ωB97M-V//PBE0-D3(BJ) gives gaseous TiF2 a spin multiplicity 2S+1 of the electronic ground state of 3.